Computed values

When tricarbonyl(2,3-dimethylbutadiene)ruthenium adsorbed on amorphous Al2O3 with 7.2 OH per nm² (molecularly adsorbed at 0.90 per nm²) is calculated with r2SCAN+rVV10 (remark: not checked against measurements; one small patch, and a learned potential made the glass; the surface is metastable, as it has a lower form), the adsorption energy (negative if bound) is -0.98 eV.
When aniline adsorbed on 4H-SiC(0001), with one H on each top Si atom (molecularly adsorbed at 1.02 per nm²) is calculated with HSE06-D3//r2SCAN+rVV10 (remark: not checked against measurements), the adsorption energy (negative if bound) is -0.59 eV.
When adsorbed CH2F2 on unpassivated Si(100) with a p(2×2) buckled-dimer reconstruction (molecularly adsorbed at 0.85 per nm²) is calculated with ωB97M-V//r2SCAN+rVV10 (remark: the same calculation in r2SCAN+rVV10 missed its lab check), the adsorption energy (negative if bound) is -0.40 eV.
When HCl adsorbed on hydroxylated anatase TiO2(001), with 4.7 terminal OH per nm² (coverage 0.78 per nm², intact) is calculated with RPA+rSE@PBEsol//r2SCAN+rVV10 (remark: not checked against measurements; the real surface's reconstruction is left out), the adsorption energy (negative if bound) is -0.41 eV.
When Rh(acac)3 on the H-covered Rh(111) surface (H coverage 5.1 nm⁻²) (1.57 nm² cell, acac: acetylacetonate) is calculated with optB88-vdW//rev-vdW-DF2 (remark: the same calculation in rev-vdW-DF2 missed its lab check on clean surfaces), the adsorption energy E_ads (negative = bound) is -2.42 eV and the E_ads − E_ads(clean surface), positive if weaker is 0.10 eV.
When atomic Cl adsorbed on Pt(111), with a quarter layer of O in fcc hollows (2×2) (surface coverage 0.94 /nm²) is calculated with r2SCAN+rVV10 (remark: not checked against measurements; the program warned about an electronic state), the adsorption energy (negative if bound) is -2.67 eV and the adsorption energy E_ads, with ½ E(Cl2) as the adsorbate reference is -1.36 eV.
When O2 on NH2/NH-covered amorphous Si3N4 (4.3 and 4.3 per nm², respectively) (molecularly adsorbed at 0.86 per nm²) is calculated with HSE06-D3//r2SCAN+rVV10 (remark: not checked against measurements; one small patch, and a learned potential made the glass; the surface is metastable, as it has a lower form; at best metastable, as a reacted form is lower in r2SCAN+rVV10), the adsorption energy (negative if bound) is -0.15 eV.
We ran rev-vdW-DF2//r2SCAN+rVV10 on TiCp2Me2 adsorbed on α-cristobalite SiO2(101) with 4.9 single silanols per nm² (molecularly adsorbed at 0.61 per nm²) (remark: the same calculation in r2SCAN+rVV10 missed its lab check) and found that its adsorption energy (negative if bound) is -0.70 eV.
When O2 adsorbed on Ru(0001) with a precoverage of 2.9 C2H5 nm⁻² (1.02 nm² surface supercell) is calculated with r2SCAN+rVV10//rev-vdW-DF2 (remark: the same calculation in rev-vdW-DF2 missed its lab check on clean surfaces; an adsorbed state may be short-lived; it may split as it lands; the search may have missed a lower arrangement of the layer), the adsorption energy E_ads (negative = bound) is -2.19 eV.
We ran RPBE//rev-vdW-DF2 on vtms adsorbed on Cu(111) (vtms: vinyltrimethylsilane, SiC5H12) (remark: the same calculation in rev-vdW-DF2 missed its lab check) and found that its adsorption energy E_ads (negative = bound) is 0.61 eV and its ΔE_form with CH4, SiH4 and H2 gases as the energy reference is 4.30 eV.
We ran r2SCAN+rVV10 on O2 adsorbed on Si0.5Ge0.5(100) with OH on the Si and H on the Ge of each dimer, on alternate sides of the row (molecularly adsorbed at 0.82 per nm²) (remark: not checked against measurements; the gap nearly closes, so it's sensitive to the cell and method; one random arrangement of the alloy; at best metastable, as a reacted form is lower in r2SCAN+rVV10; a bond of the surface opens) and found that its adsorption energy (negative if bound) is -0.54 eV.
When CH2F2 on amorphous HfO2 with 6.7 OH/nm² (molecularly adsorbed at 0.84 per nm²) is calculated with HSE06-D3//r2SCAN+rVV10 (remark: not checked against measurements; one small patch, and a learned potential made the glass), the adsorption energy (negative if bound) is -0.54 eV.
We ran vdW-DF2 on acetone adsorbed on Mo(110), with half a layer of O in threefold hollows (2×1) (molecularly adsorbed at 0.89 per nm²) (remark: not checked against measurements) and found that its adsorption energy (negative if bound) is -0.91 eV.
We ran ωB97M-V//r2SCAN+rVV10 on 1,2,4-triazole adsorbed on amorphous Si2N2O with 1.7 NH2, 3.4 OH and 3.4 NH per nm² (molecularly adsorbed at 0.85 per nm²) (remark: not checked against measurements; one small patch, and a learned potential made the glass; the surface is metastable, as it has a lower form) and found that its adsorption energy (negative if bound) is -0.82 eV.
We ran RPBE-D3//r2SCAN+rVV10 on AlMe2Cl adsorbed on bare bixbyite In2O3(111) (molecularly adsorbed at 0.56 per nm²) (remark: not checked against measurements; counts from the monomer, though the vapour can be largely dimers) and found that its adsorption energy (negative if bound) is -2.50 eV.
We ran HSE06-D3//r2SCAN+rVV10 on SiH2I2/a-InGaZnO4, clean amorphous surface (molecularly adsorbed at 0.86 per nm²) (remark: not checked against measurements; one small patch, and a learned potential made the glass; at best metastable, as a reacted form is lower in r2SCAN+rVV10) and found that its adsorption energy (negative if bound) is -1.91 eV.